{"compound": "diamond cubic Si", "space_group": "Fd-3m", "system": "Pt on Si's site next to Se on Si's site, charge +1, spin 1/2, about C1 symmetry, nucleus: Pt with 3 Si at 2.32 to 2.34 Å and 1 Se at 2.52 Å, part of the defect and with the most spin", "method": "DFT-HSE06", "remark": "transition-metal guests' couplings missed their lab check; sensitive to the k-mesh; much of the isotropic part may be the PAW potential's error; rough, as it's sensitive to the k-mesh; the orbital term is left out, and may be large", "isotropic ¹⁹⁵Pt hyperfine coupling a [MHz]": -301}
{"compound": "α-Al2O3", "space_group": "R-3c", "system": "interstitial Pt, charge -1, spin 1/2, about C1 symmetry, nucleus: Pt with 3 O at 2.15 to 2.24 Å and 4 Al at 2.29 to 2.31 Å, part of the defect and with the most spin", "method": "DD-PBE0 on HSE06 geometries", "remark": "transition-metal guests' couplings missed their lab check; this charge is never the stable one", "isotropic ¹⁹⁵Pt hyperfine coupling a [MHz]": 19111, "axial ¹⁹⁵Pt hyperfine coupling b (A∥ = a + 2b) [MHz]": 101}